DFT results

- clean (111) surface of copper, reaction Al(iBu)3 → AlC8H18* + C4H8* + H* (in which further bonds part too; Al(iBu)3 = triisobutylaluminium), 1.48 nm² cell: r2SCAN+rVV10 (remark: this method missed its lab check on barriers; a lower path may exist) activation energy from the adsorbed state 0.90 eV, apparent activation energy relative to the separated reactants -0.93 eV